First-principles data

## V2MoSe6 (P63/mmc)
r²SCAN+rVV10 results
V/N: 20.6 Å3/atom

## IrNiMoSi2 (Pnma, #62)
r²SCAN results
V/N: 13.2 Å3/atom